First-principles data

[r²SCAN] substitutional P on the Si site with added H near the Si4O5N2/Si(001) interface, 3.5 Å into the Si from interface 1 (remark: one site in one model; shallow levels aren't counted; its depth differs with its charge): stable charge with the Fermi level at the VBM of Si = 2 e, stable charge with the Fermi level at the CBM of Si = 0.00 e
[r2SCAN molecular dynamics] (0001) face of β-Si3N4 carrying 6.0 NH2 and 6.0 NH groups per nm², with 2.7 HCl per nm² added, one impact of a neutral 25 eV Ar atom, incident along the normal, on a line that passes 1.67 Å from Cl 1.9 Å above the top and 1.51 Å from H 0.5 Å above the top, slab at 0 K, depths below the host's highest atom, negative above it (remark: one trajectory, not a mean): kinetic energy of the projectile (at 201.1 fs) = 5.75 eV
[HSE06] α-quartz GeO2 (P3121), Mn on Ge's site: distance from the Mn atom to its nearest neighbour, O (charge -2) = 2.00 Å, displacement of the Mn atom from the lattice site (charge -2) = 0.20 Å
[r2SCAN ΔSCF on r2SCAN+rVV10 geometries] bare monoclinic HfO2(-111), surface O atom (bonded to 2 Hf, and to C of the adsorbate; level with the adsorbate-free surface's top heavy atom) beside intact adsorbed CF3COOH, coverage 0.76 per nm² (remark: its lab check passed, but had no case like this; at best metastable, as a reacted form is lower; a bond of the surface opens): core-level O 1s binding energy (from the vacuum level of the adsorbate-free surface, calibrated to one measured line) = 537.12 eV, core-level O 1s binding-energy shift (relative to the substrate's own line) = 1.64 eV, initial-state part of the O 1s shift (relative to the substrate's own line) = 0.89 eV, final-state (screening) part of the O 1s shift (relative to the substrate's own line) = 0.75 eV
[HSE06 on r2SCAN geometries] amorphous gallium zinc oxide with an atomic Ga:Zn ratio of 1:2, O atom (bonded to 1 Ga and 3 Zn; 3.07 Å from the defect) at an O vacancy (charge +2; the missing O was bonded to 1 Ga and 2 Zn; nearest metals Zn at 2.1 Å, Zn at 2.1 Å, Ga at 2.5 Å, Zn at 2.9 Å and Zn at 3.3 Å) (remark: such values missed their lab check; a learned potential made the glass; includes a lasting rearrangement of the glass): quadrupole coupling C_Q of ¹⁷O = -2.90 MHz
[r2SCAN+rVV10] hydroxylated α-Al2O3(0001), with 15.3 bridging OH per nm², band of the Al-O stretch of OH bonded to two Al and Hf (one mode per cell) at the reacting site before the step O-H* + O-Hf(OH)3* → (O)2Hf(OH)2* + H2O (earlier: HfCl4 binds at O-H and loses Cl as HCl, then H2O replaces the grafted group's Cl with OH, releasing HCl (three times)), 1.4 nm² cell: mean length of the stretching bonds = 1.847 Å, Cartesian force constant between the bond's two atoms (along the bond) = 8.1 eV/Å²
[PBEsol ΔSCF on r2SCAN+rVV10 geometries] bare InP(110), surface In atom (bonded to H and 3 P; 0.1 Å below the adsorbate-free surface's top heavy atom) beside the adsorbed product of the step H2 → H* + H* (H2 dissociates at a bond to H), coverage 0.68 per nm² (remark: its lab check passed, but had no case like this; its calibration, in a metal, may not carry over; the product may have lower forms): core-level In 3d5/2 binding energy (from the vacuum level of the adsorbate-free surface, calibrated to one measured line) = 448.97 eV
[r2SCAN with HSE06 band edges] ordered inverse spinel zinc orthostannate (P4_122, #91), substitutional La impurity at the Sn site (remark: a lower state may be missing; this method missed its lab check): highest stable charge = 1 e
[r²SCAN] amorphous indium zinc oxide with an atomic In:Zn ratio of 1:5, O atom (bonded to 1 In and 2 Zn; 2.75 Å from the defect) at an O vacancy holding one H (charge +1; as H on metal; the missing O was bonded to 2 In and 2 Zn; nearest metals Zn at 2.0 Å, In at 2.2 Å, Zn at 2.3 Å, In at 2.4 Å and In at 2.8 Å) (remark: not checked against measurements; a learned potential made the glass; without the cell's charged background, about 0.2 eV higher per unit of positive charge; with the core hole its sign may differ): initial-state O 1s binding-energy shift (relative to its element's mean in the defect-free film) = -0.36 eV, initial-state O 1s binding-energy shift (relative to the same atom without the defect) = 0.07 eV
[RPBE] Y at the coincidence interface of Cu(111) with Al-terminated α-Al2O3(0001), one solute atom per 0.72 nm², matched at 13:4 surface cells, rotated by 13.9°, Al2O3 strained by -4.2% and -4.2% (remark: the same calculation in r2SCAN missed its lab check; an idealized interface, with no sites tried inside the Al2O3; the cell's two interfaces act on each other across the thin layer; a lower, rearranged form isn't counted; the fracture surfaces are metastable): Rice-Wang change in the work of separation per solute atom (negative if embrittling) (solute on the Cu fracture surface) = 1.34 eV
[r²SCAN] oxygen-deficient ZrO2 in the antipolar Pbca phase, with 1.56% of oxygen sites empty and no charge compensation, clamped to the polar phase's (111) plane at -2% biaxial strain, in its own lowest orientation, Zr32O63 cell (remark: not checked against measurements): shortest edge of the pseudocubic cell = 5.016 Å, middle edge of the pseudocubic cell = 5.053 Å, longest edge of the pseudocubic cell = 5.233 Å
[ωB97M-V/SMD//B3LYP-D4] Si–O bond cleavage in Si(OH)3-OAs(OH)2 (a cluster model of As-doped oxide) by H2PO4⁻ in aqueous solution, 3 further explicit waters, etchant at 1 mol/L, associative path (remark: this method missed its lab check): electronic energy of the reactant complex relative to the separated reactants = -61.3 kJ/mol, electronic energy of the first transition state relative to the separated reactants (Si-O forms) = -29.5 kJ/mol, electronic energy of the intermediate relative to the separated reactants (adduct) = -36.4 kJ/mol, electronic energy of the second transition state relative to the separated reactants (Si-O breaks and H transfer) = -2.5 kJ/mol, electronic energy of the product complex relative to the separated reactants = -64.9 kJ/mol
[r2SCAN with HSE06 band edges] InAl3P4 (P-43m, #215), substitutional Rh impurity at the Al site, an ordered alloy (remark: less sure for a partly filled d or f shell; a charge may not be stable; the host's gap may be too narrow): transition level above valence band (+2/+1) = 0.24 eV, transition level below conduction band (+2/+1) = 2.16 eV
[harmonic transition-state theory on rev-vdW-DF2] reaction AlH3(N(CH3)3)* → AlH3* + N(CH3)3* on Ir(111) precovered with 2.5 Me-amd per nm², 1.61 nm² cell, Me-amd: N,N'-dimethylacetamidinate (remark: this method missed its lab check on clean surfaces' barriers; it may split as it lands; the barrier may be too high, as the path starts above the reactants' lowest state; may be too fast, as any rise to the separated fragments isn't counted): log10 of the forward rate constant in s⁻¹ (200 °C) = -1.7, log10 of the forward rate constant in s⁻¹ (300 °C) = 0.9, log10 of the forward rate constant in s⁻¹ (400 °C) = 2.8
[r2SCAN ΔSCF on r2SCAN+rVV10 geometries] bare Ta(110), N atom (in C4H12NSi; bonded to 2 C and Si, and to Ta of the surface) of reacted SiMe2(NMe2)2 (split into C4H12NSi (on Ta), C2H5N (on Ta) and H (on Ta)), coverage 0.81 per nm² (remark: its lab check passed, but had no case like this; other products may be lower): core-level N 1s binding energy (from the Fermi level, calibrated to one measured line) = 399.08 eV
[PBEsol on HSE06 geometries] beta-gallium(III) oxide, Ge–Zn complex (Ge_Ga–Zn_Ga), charge +1, spin 1/2, on the Ga site with 4 O at a mean 1.84 Å and the Ga site with 4 O at a mean 1.84 Å, about C1 symmetry, nucleus: O with 2 Ga at 1.91 to 2.03 Å and 1 Zn at 2.01 Å, with the most spin: isotropic ¹⁷O hyperfine coupling a = -35.5 MHz, axial ¹⁷O hyperfine coupling b (A∥ = a + 2b) = -79.0 MHz, quadrupole coupling eQVzz/h of ¹⁷O = -4.76 MHz, net spin on the atom (in its Voronoi cell) = 0.513 electrons